First-principles data

## AgHg2RhF8 (P2/m)
r2SCAN+rVV10 results
energy above hull: 38 meV/atom
cohesive energy: 3.07 eV/atom
density: 7.82 g/cm³
formation energy with spin-orbit coupling: -1.597 eV/atom